DFT results

We ran r2SCAN on Ba2Sr3In5Sn [P-6m2] and found that its ρ × λ (worst axis) is 113 ×10⁻¹⁶ Ω m².
We ran r2SCAN on tetragonal Sr2MgRh4Bi3 [P-4m2] and found that its occupation n_4d per Rh atom is 8.7, its centre of gravity of the occupied Rh 4d states with respect to the Fermi energy is -2.22 eV, its occupation n_6s per Bi atom is 1.7, its centre of gravity of the occupied Bi 6s states with respect to the Fermi energy is -11.63 eV, its occupation n_6p per Bi atom is 3.6 and its centre of gravity of the occupied Bi 6p states with respect to the Fermi energy is -3.55 eV.
When monoclinic Li2ZrS3 [C2/m] is calculated with r2SCAN, the electron effective mass along b is 0.45 m_0, the m_e* at 5° from [101] is 0.50 m_0 and the m_e* at 5° from [10−1] is 1.6 m_0.
We ran r2SCAN on monoclinic Li2Mg5H12 [C2/m] and found that its electron effective mass is 0.47 m_0.
We ran r2SCAN+rVV10 on tetragonal ordered Cs0.5Li0.5Cl [P4/nmm] and found that its electron DOS effective mass is 0.44 m_0, its N_c at 300 K is 7.3e+18 cm⁻³, its energy difference between the first and second conduction bands is 0.06 eV, its effective mass (holes) is 1.2 m_0, its effective hole mass for density of states calculations is 5.8 m_0 and its valence band effective density of states N_v at 300 K is 3.5e+20 cm⁻³.
We ran r2SCAN on orthorhombic ScPtGaGe [Cmc21] and found that its formation energy from the elements is -0.8 eV atom⁻¹.
When orthorhombic La2PdGe3 [Pmm2] is calculated with r2SCAN, the mean La Bader volume is 22.8 Å³, the mean Pd Bader volume is 23.6 Å³ and the mean Ge Bader volume is 23.5 Å³.
We ran r2SCAN on tetragonal Ni6In2C [P4/mmm] and found that its Re ε_r at 633 nm wavelength is -3.8 and its imaginary part of the relative permittivity at 633 nm is 14.